DFT results

With r2SCAN ΔSCF on r2SCAN+rVV10 geometries, we obtain for a C atom (in CH3; bonded to 3 H, and to Si of the surface) of reacted AlMe2Cl (split into CH3AlBrCl (with Br from the slab, with no bond to the surface) and CH3 (on Si)) on dimerized Si(100) (2×1) with a monolayer of Br, one on each dimer atom (coverage 0.85 × 10¹⁴ cm⁻²) (remark: not checked against measurements; other products may be lower) a shift in C 1s binding energy from that of C bonded to 3 H and Al in gas-phase dimethylaluminum chloride (DMAC) of -1.28 eV, an initial-state term of the C 1s core-level shift versus C with 3 H and Al neighbours in AlMe2Cl vapour of 0.80 eV and a final-state relaxation contribution to the C 1s BE shift with respect to the C atom bonded to 3 H and Al in the gas-phase dimethylaluminum chloride molecule of -2.08 eV.

Calculations on gaseous Zr(NCO)(NMe2)3 (name: tris(dimethylamido)(isocyanato)zirconium) with ωB97X-D3(BJ) yield a Hirshfeld charge q(Zr) of 0.70 e, a Hirshfeld fragment charge of the isocyanate ligand of -0.38 e and a net charge on each dimethylamido ligand from Hirshfeld population analysis of -0.11 e.